First-principles data

We ran r²SCAN on ThBe13 (Fm-3c) and found that its formation enthalpy is -0.2 eV per atom.
When Mn2FeO5 (Cmcm, no. 63) is calculated with r²SCAN+U, the formation enthalpy is -1.8 eV per atom.